DFT results

## monoclinic HfSnS4 (P2/m), 2D slab, 2 monolayers
PBE+D3(BJ) results
E_vac − E_CBM: 6.28 eV

## rhombohedral Pb3CdS4 (R-3m), (11-20)-oriented surface, 10.2 Å slab
PBE results
E_vac − E_CBM: 4.02 eV

## rhombohedral PbSnSeTe (R3m), (11-20)-oriented surface, 4.4 Å slab
SCAN results
E_vac − E_CBM: 3.53 eV

## monoclinic BaSnS2 (P2_1/c), (010)-oriented surface, 5.9 Å slab
AM05 results
E_vac − E_CBM: 1.56 eV

## orthorhombic Ga2PSb (Pmn2_1), (100)-oriented surface, 8.3 Å slab
PBEsol results
E_vac − E_CBM: 3.91 eV

## ilmenite-type ZnTiO3 (R-3), (0001) surface, 13.8 Å film
LDA results
E_vac − E_CBM: 3.51 eV

## InSb, (110)-oriented film, thickness ~9 Å, P replacing the outermost Sb atoms
HSE06 results
E_vac − E_CBM: 4.26 eV

## cubic NaI (Fm-3m), (110)-oriented surface, 11.3 Å slab
HSEsol results
E_vac − E_CBM: 2.14 eV
experiment: NaI (Fm-3m): electron affinity = 1.5 eV